| Compound | Case | Method | ²⁷Al CQ [MHz] | N↑ − N↓ in the atom's Voronoi cell [electrons] |
|---|---|---|---|---|
| corundum (Al2O3) | Hf-for-Al substitution neighboring a Zn-for-Al substitution, charge -1, spin 1/2, about C1 symmetry, nucleus: Al with 6 O at 1.78 to 2.01 Å, 3.63 Å from the atom with the most spin | DD-PBE0 on HSE06 geometries | -6.83 | 0.005 |
| aluminum nitride AlN | Ge-for-Al substitution neighboring a Zn-for-Al substitution, charge +1, spin 1/2, about C1 symmetry, nucleus: Al with 4 N at 1.87 to 1.90 Å, 1.9 Å from the atom with the most spin, the higher in isotropic coupling's size of 2 such | DD-PBE0 on HSE06 geometries | 4.81 | -0.003 |